DFT results

crystal & symmetry & method & magnetic moment per atom [μB/atom] \\
\hline
Sr8ZnAl2 & C2/m & r2SCAN & 0.00 \\
ScMgZrIn & Pmmm & r2SCAN & 0.00 \\
Co₇Al & Fm-3m & r2SCAN & 1.46 \\
calcium ferrite (CaFe₂O₄) & - & r2SCAN+U & 0.00 \\
Ba2SrRhO6 & Fm-3m & r2SCAN & 0.00 \\
KLiPaSe₃ & Cmcm & r2SCAN+rVV10 & 0.00 \\
Li₃Cu₂FeO₆ & C2/m & r2SCAN+U & 0.00 \\
Na5Pu3O12 & P-62m & r2SCAN+U & 0.25 \\
Ni₂PdPt & Cmmm & r2SCAN & 0.61 \\
CsNiTc₂O₈ & P-1 & r2SCAN+U & 0.08 \\
Y₄ScZn & P4/mmm & r2SCAN & 0.00 \\
La₉In₄ & I4/m & r2SCAN & 0.07 \\
Ag₃CdCl₈ & C2/m & r2SCAN+rVV10 & 0.00 \\
La2Mn2Se5 & Ima2 & r2SCAN+rVV10 & 0.00 \\
CeZnSiH & P3m1 & r2SCAN & 0.25 \\
(O₂)Pd₂(HF)₂(HF₂)F₈ & P-1 & r2SCAN+rVV10 & 0.05 \\